Simulation summary

compound  space group  system  method  remark  result
wurtzite AlN  P63mc  Be on Al's site next to Sc on Al's site, charge 0, spin 1/2, about C1 symmetry, nucleus: Al with 4 N at 1.87 to 1.90 Å, 1.88 Å from the atom with the most spin, the higher in isotropic coupling's size of 2 such  HSE06  -  e²qQ/h of ²⁷Al 5.00 MHz; quadrupole asymmetry parameter 0.28; spin-up minus spin-down electron count in the atom's Voronoi cell -0.002 electrons; s-projected spin magnetization within the atom's PAW sphere -0.003 electrons; N$_p$↑ − N$_p$↓ in the atom's PAW sphere -0.005 electrons; d-orbital spin population in the atom's PAW sphere 0.004 electrons
amorphous indium silicon zinc oxide (In:Si:Zn = 3:1:2 in atomic ratio) with interstitial hydrogen  -  realization no. 2 of the 145-atom cell  HISS  a learned potential made the glass; the activation energy is too high, to judge by measurements on In-Ga-Zn oxides  migration energy for long-range transport measured from the global-minimum site, charge state +1 1.60 eV
HfO$_2$  Pca2$_1$  Zr$_{\mathrm{Hf}}$-Sc$_{\mathrm{Hf}}$ complex, charge 0, spin 1/2, about C1 symmetry, nucleus: Sc with 7 O at 2.11 to 2.30 Å, part of the defect, 2.16 Å from the atom with the most spin  HSE06  the electron may be partly the host's own  spin-up minus spin-down electron count in the atom's Voronoi cell -0.010 electrons; s-projected spin magnetization within the atom's PAW sphere -0.001 electrons; N$_p$↑ − N$_p$↓ in the atom's PAW sphere -0.002 electrons; d-orbital spin population in the atom's PAW sphere -0.010 electrons
interstitial O atom in the vicinity of the a-HfO$_2$/a-InGaZnO$_4$ interface  -  0.7 Å into amorphous InGaZnO$_4$ from interface 1, bonded to 1 In + 1 O at charge +1 and to 1 Ga + 1 In + 1 Zn at charge -2  HSE06  one site in one model; a metastable level; the glass itself may hold the carrier; includes a wider rearrangement of the stack; the defect moves or rebonds away from this site; not converged with the cell's size; its depth differs with its charge; this method missed its lab check  (-1/-2) charge transition level above the VBM of amorphous InGaZnO$_4$ 1.92 eV; (-1/-2) charge transition level below the CBM of amorphous InGaZnO$_4$ 0.70 eV; (-1/-2) charge transition level above the VBM of amorphous HfO$_2$ 1.66 eV; (-1/-2) charge transition level below the CBM of amorphous HfO$_2$ 3.89 eV